DFT results

With r²SCAN+U, we obtain for BaCo4O7Tm [#1] a per-atom electron population of the occupied O(2p) states of 5.2 and an occupied O 2p band center relative to the valence band maximum of -3.32 eV.

Calculations on ordered Rb0.25K0.75TlCl2 [#166] with r²SCAN+rVV10 yield a per-atom electron population of the occupied Tl(6p) states of 0.7, a per-atom electron population of the occupied Cl(3p) states of 5.6 and an occupied Cl 3p band center relative to the valence band maximum of -1.59 eV.

Calculations on MnPt5Zn2 [#139] with r²SCAN yield a per-atom electron population of the occupied Mn(3d) states of 5.4, an EF-referenced center of mass of the occupied Mn 3d partial DOS of -3.02 eV, a per-atom electron population of the occupied Pt(5d) states of 9.2, an EF-referenced center of mass of the occupied Pt 5d partial DOS of -3.29 eV, a per-atom electron population of the occupied Zn(3d) states of 10 and an EF-referenced center of mass of the occupied Zn 3d partial DOS of -7.38 eV.

Calculations on MgHfO3 [Cmcm] with r²SCAN yield a per-atom electron population of the occupied Hf(5d) states of 1.8, an occupied Hf 5d band center relative to the valence band maximum of -3.62 eV, a per-atom electron population of the occupied O(2p) states of 5.1 and an occupied O 2p band center relative to the valence band maximum of -2.51 eV.